Computed values

| Compound | Method | Minimum distance across the interface d_min [angstrom] | Interface dipole Δ [eV] |
|---|---|---|---|
| cubic Mo(110)/cubic CdSe(110) interface | r2SCAN+rVV10 | 2.62 | 0.44 |
| cubic BeTe(100)/orthorhombic SrBi2Ta2O9(100) interface | r2SCAN+rVV10 | 1.54 | -0.22 |
| cubic LaRu2(111)/TiO2(101) [P42/mnm] interface | r2SCAN+rVV10 | 2.10 | -1.78 |
| rhombohedral PdCoO2(01-12)/cubic KBr(100) interface | r2SCAN+rVV10 | 2.54 | 1.34 |
| I4/mcm Nb5Si3(101) on Cmcm Ta3N5(001) | r2SCAN+rVV10 | 2.04 | 0.27 |
| P4/mmm NbRu(101) on Pm-3m Ca3PN(100) | r2SCAN+rVV10 | 2.09 | 2.22 |
| P-3m1 Sb2Te(0001) on P6322 BaAl2O4(0001) | r2SCAN+rVV10 | 2.82 | -0.01 |
| tetragonal ZrO2(001)/orthorhombic Au2O3(110) interface | r2SCAN+rVV10 | 1.96 | 0.40 |